According to optB88-vdW, intermetallic Ta2MoZn in P4/mmm has a density of states within about 0.2 eV of the Fermi level of 0.426 states/eV per atom.
According to DFT-r2SCAN, MnGa2Al6 in P-62m has a density of states within about 0.2 eV of the Fermi level of 0.320 states/eV per atom.
According to DFT-PBEsol, NbVPd2 in P4/mmm (on the lattice of TaNbPd2) has a density of states within about 0.2 eV of the Fermi level of 0.990 states/eV per atom and a mean Fermi velocity of 3.676 10⁵ m/s.
At the LDA (VWN) level, strontium palladium platinum oxide (SrPdPt2O6) in Cmmm shows a density of states within about 0.2 eV of the Fermi level of 0.157 states/eV per atom.
At the DFT-HSE06 level, scandium palladium germanide (ScPdGe) in P-62m (at the lattice parameters of TiPdGe) shows a density of states within about 0.2 eV of the Fermi level of 0.414 states/eV per atom.
At the DFT-PBEsol level, ZrSi3CGe3 in R3m shows a density of states within about 0.2 eV of the Fermi level of 0.132 states/eV per atom.
According to DFT-r2SCAN, intermetallic TiAgCu4 in F-43m (+3% shear, axes [001] and [110]) has a density of states within about 0.2 eV of the Fermi level of 0.653 states/eV per atom, an energy relative to the unstrained cell of 3.010 meV/atom and a shear stress of 2.368 GPa.
At the HISS level, intermetallic La6Cd3In in Pmm2 (remark: doubtful) shows a density of states within about 0.2 eV of the Fermi level of 0.847 states/eV per atom.
According to SCAN+rVV10, intermetallic Nb8V in I4/mmm has a density of states within about 0.2 eV of the Fermi level of 1.440 states/eV per atom.
At the DFT-HSE06 level, Zr2AuZn in P4/mmm shows a density of states within about 0.2 eV of the Fermi level of 0.752 states/eV per atom and a mean Fermi velocity of 4.107 10⁵ m/s.
At the r2SCAN+D3(BJ) level, tungsten rhenium sulfide (WReS4) in P-6m2 shows a density of states within about 0.2 eV of the Fermi level of 0.580 states/eV per atom.
At the r2SCAN+D4 level, Al2Ga2N3Sb in Cmm2 shows a density of states within about 0.2 eV of the Fermi level of 0.284 states/eV per atom.
According to r2SCAN+SOC, hafnium nickel germanide (Hf6NiGe2) in P-62m (+1% [0001] uniaxial strain) has a density of states within about 0.2 eV of the Fermi level of 0.844 states/eV per atom, an energy relative to the unstrained cell of 0.443 meV/atom and a uniaxial stress, positive in tension of 0.814 GPa.
According to DFT-PBEsol, ordered Mg0.5Zn0.5Ti in P4mm (at the lattice parameters of MgSc2Zn) has a density of states within about 0.2 eV of the Fermi level of 0.886 states/eV per atom, a mean Fermi velocity of 2.560 10⁵ m/s, a Drude plasma energy (mean over directions) of 3.195 eV, a Drude plasma energy (in the basal plane) of 2.975 eV, a Drude plasma energy (along c) of 3.595 eV and a resistivity times mean free path, ρλ (mean over directions) of 15.82 10⁻¹⁶ Ω m².
At the MS2 level, SrRu2Ga3 in P6/mmm (on the lattice of CaRu2Ga3) shows a density of states within about 0.2 eV of the Fermi level of 0.776 states/eV per atom.
At the MGGAC level, Mo3WN4 in P-6m2 shows a density of states within about 0.2 eV of the Fermi level of 0.513 states/eV per atom.
According to SG4, BaAl4GeSi2 in P4/mmm has a density of states within about 0.2 eV of the Fermi level of 0.444 states/eV per atom.
According to optB88-vdW, intermetallic ZrNbWPd in Immm (-2% [010] uniaxial strain) has a density of states within about 0.2 eV of the Fermi level of 0.741 states/eV per atom.
According to DFT-PBEsol, intermetallic RuCu3Al4 in P4/mmm has a density of states within about 0.2 eV of the Fermi level of 0.256 states/eV per atom, a shear modulus (Hill average) of 67.39 GPa, a Young's modulus (Hill average) of 175.8 GPa, an elastic constant C11 of 201.3 GPa, an elastic constant C12 of 117.7 GPa and an elastic constant C13 of 122.6 GPa.
At the SCAN+rVV10 level, Hf2InC in R-3m shows a density of states within about 0.2 eV of the Fermi level of 0.210 states/eV per atom and a mean Fermi velocity of 6.955 10⁵ m/s.
According to DFT-r2SCAN, intermetallic TaNb2Ti2Mo in Cmmm has a density of states within about 0.2 eV of the Fermi level of 1.462 states/eV per atom.
According to DFT (LDA), intermetallic MgYPdAg in F-43m has a density of states within about 0.2 eV of the Fermi level of 0.644 states/eV per atom and a mean Fermi velocity of 5.959 10⁵ m/s.
At the r2SCAN+D3(BJ)-ATM level, barium tantalum tin oxide (Ba2TaSnO6) in Fm-3m shows a density of states within about 0.2 eV of the Fermi level of 0.195 states/eV per atom.
According to HSE12s+SOC, W2TiSi2C5 in R3m has a density of states within about 0.2 eV of the Fermi level of 0.279 states/eV per atom.